r2SCAN gives ZrVO3(PO4) (P-1) a net spin moment of 0.00 μ_B/atom.
r2SCAN+rVV10 predicts that cubic Laves phase CaIr2 has a net spin moment of 0.15 μ_B/atom.